Simulation summary

rev-vdW-DF2 predicts that the reaction Co(acac)2* → Co(acac)* + acac* on Co(0001) (acac: acetylacetonate) (remark: this method missed its lab check; it probably has a faster way to split; only an estimate, as no saddle converged) has an activation energy (E$_a$) relative to the adsorbed reactant state of 1.21 eV and a transition-state energy relative to the gas-phase reactant of -1.37 eV.
RPBE//rev-vdW-DF2 gives the reaction Rh(acac)(cod)* → Rh(cyclo[CH2CH2CHCHCH2CHCHCH])(acac)* + H* on Rh(111) (acac: acetylacetonate, cod: 1,5-cyclooctadiene) (remark: the reactant is unbound in this method, so this means little) an activation energy (E$_a$) relative to the adsorbed reactant state of 1.06 eV.
rev-vdW-DF2 gives the reaction CH3CH2CH3* → CH3CH2CH2* + H* on Si-terminated hexagonal MoSi2(10-11) (remark: this method missed its lab check) an activation energy (E$_a$) relative to the adsorbed reactant state of 1.44 eV and a transition-state energy relative to the gas-phase reactant of 1.11 eV.
rev-vdW-DF2 predicts that the elementary step SiCl$_2$I* + * → SiClI* + Cl* on TaSi$_2$(10-12) with Si termination (remark: this method missed its lab check) has an activation energy (E$_a$) relative to the adsorbed reactant state of 0.27 eV.
r2SCAN+rVV10//rev-vdW-DF2 gives cyclo[CH$_2$CH$_2$CH$_2$CH$_2$CH$_2$CH$_2$CHCH]* + * → cyclo[CH$_2$CH$_2$CH$_2$CHCH$_2$CH$_2$CHCH]* + H* over Ir(211) (remark: the same calculation in rev-vdW-DF2 missed its lab check) an activation energy (E$_a$) relative to the adsorbed reactant state of 0.54 eV and a transition-state energy relative to the gas-phase reactant of -2.27 eV.
rev-vdW-DF2 predicts that the loss of one H atom from adsorbed CH$_2$CHCH to the Cu(111) surface, leaving CH$_2$CCH* and H* (remark: this method missed its lab check) has an activation energy (E$_a$) relative to the adsorbed reactant state of 1.21 eV.
RPBE//rev-vdW-DF2 predicts that SiH$_2$OH(ads) → SiH$_2$(ads) + OH(ads) on Ru(10-15) (remark: a bond is so stretched that an adsorbate may be little more than its pieces; the barrier may be far too high, as the path may not begin at the reactant's lowest pose) has an activation energy (E$_a$) relative to the adsorbed reactant state of 1.05 eV.
rev-vdW-DF2 gives CHNH* → CH* + NH* on TaN(10-11) (ε phase, N-term.) (remark: this method missed its lab check) an activation energy (E$_a$) relative to the adsorbed reactant state of 1.69 eV.
optB88-vdW//rev-vdW-DF2 predicts that the reaction MoOBr3* → MoBr3* + O* on Mo(110) (remark: the same calculation in rev-vdW-DF2 missed its lab check; a reactant or product has no intact minimum; further bonds break past the saddle) has an activation energy (E$_a$) relative to the adsorbed reactant state of 0.65 eV.
RPBE//rev-vdW-DF2 predicts that the reaction Al(CH3CH(CH2)CH3)2(CH3O)* → Al(CH3CH(CH2)CH3)(CH3O)* + CH3CH(CH2)CH3* on Al-terminated Al3Ta(110) (remark: a bond is so stretched that an adsorbate may be little more than its pieces; the path may not begin at the reactant's pose) has an activation energy (E$_a$) relative to the adsorbed reactant state of 0.16 eV.
optB88-vdW//rev-vdW-DF2 predicts that the reaction CH3N* → CH2N* + H* on Al/Sc-terminated Al3Sc(111) (remark: the same calculation in rev-vdW-DF2 missed its lab check) has an activation energy (E$_a$) relative to the adsorbed reactant state of 0.98 eV.
RPBE//rev-vdW-DF2 predicts that the reaction MoO(NH)Cl3* → MoONCl3* + H* on Mo/N-terminated β-Mo2N(001) (remark: a much lower path may exist) has an activation energy (E$_a$) relative to the adsorbed reactant state of 2.04 eV.
RPBE//rev-vdW-DF2 gives SiCl$_2$CH$_3$* → CH$_3$* + SiCl$_2$* on Si-terminated NbSi$_2$(10-12) an activation energy (E$_a$) relative to the adsorbed reactant state of 1.11 eV.
RPBE//rev-vdW-DF2 predicts that the reaction Me-amd* → CH3NC(CH3)NCH2* + H* on Al/Co-terminated CoAl(110) (Me-amd: N,N'-dimethylacetamidinate) (remark: the program warned about an electronic state) has an activation energy (E$_a$) relative to the adsorbed reactant state of 0.78 eV.
r2SCAN+rVV10//rev-vdW-DF2 gives the reaction CH2* → CH* + H* on Si-terminated IrSi(011) (axes b < a < c) (remark: the same calculation in rev-vdW-DF2 missed its lab check) an activation energy (E$_a$) relative to the adsorbed reactant state of 1.27 eV.
optB88-vdW//rev-vdW-DF2 gives CH$_2$CHCH* → CHCHCH* + H* on the Si-terminated C54-TiSi$_2$(111) surface (remark: the same calculation in rev-vdW-DF2 missed its lab check; the surface itself rearranges) an activation energy (E$_a$) relative to the adsorbed reactant state of 0.76 eV.